DFT results

At the RPBE ΔSCF on r2SCAN+rVV10 geometries level, an N atom (bonded to 2 H and C) of intact adsorbed aniline on bare Pt(111) (coverage 0.94 per nm²) (remark: not checked against measurements) shows a core-level N 1s binding-energy shift (relative to N bonded to 2 H and C in gaseous aniline, after adding the adsorbate-free surface's work function) of -0.37 eV.
At the PBEsol ΔSCF on r2SCAN+rVV10 geometries level, an N atom (in C7H12NZr; bonded to 2 C and Zr, and to Zr of the surface) of the adsorbed product of the step O-Zr(C5H5)(NMe2)2* → O-ZrH(C5H5)(NMe2)* + MeN=CH2 (earlier: ZrCp(NMe2)3 binds at O-H and loses NMe2 as HNMe2) on hydroxylated m-ZrO2(-111) at a bridging OH coverage of 4.5 nm⁻² (surface concentration Γ = 0.75 nm⁻²) (remark: not checked against measurements; the product may have lower forms) shows a N 1s CLS relative to gas-phase ZrCp(NMe2)3 reference (N bonded to 2 C and Zr, mean over 3 atoms) of -0.24 eV.
At the HSE06 ΔSCF on r2SCAN+rVV10 geometries level, an N atom (in C9H17HfN2; bonded to 2 C and Hf; one of 2 alike) of reacted HfCp(NMe2)3 (split into C9H17HfN2 (on Ge) and C2H6N (on Si)) on clean Si0.5Ge0.5(100)-p(2×2) with buckled dimers (surface concentration Γ = 0.82 nm⁻²) (remark: not checked against measurements; one random arrangement of the alloy; other products may be lower) shows a core-level N 1s binding-energy shift relative to N bonded to 2 C and Hf in gaseous HfCp(NMe2)3, a mean over 3 such atoms of 0.23 eV.
According to r2SCAN ΔSCF on HSE06 geometries, an N atom (bonded to 3 Si at 1.69 to 1.79 Å; 4.5 Å from the defect's centre; 0.7 Å into the amorphous Si2N2O from the interface) at an N vacancy (charge -1; 3.2 Å into the amorphous Si2N2O from the interface) in a stack of Si2N2O on (001) silicon (remark: atoms' shifts narrowly missed their lab check; one small model of the interface) has an EB(N 1s, with defect) − EB(N 1s, same atom without defect) of -0.31 eV.